Crystal	Symmetry	Case	Theory	Defect formation enthalpy ΔH_f [eV]
tantalum carbide Ta₈C₅	R3̄m, No. 166	neutral Ta-site vacancy (4-fold site), supercell of 26 atoms, under tantalum-rich conditions	PET-MAD-S 1.6 (machine-learned potential)	5.02
tantalum tungsten carbide TaW₂C₃	P6̄m2, No. 187	neutral C-site vacancy (next to 6 W), 24-atom supercell, referenced to the pure elements	DFT (PBEsol)	2.22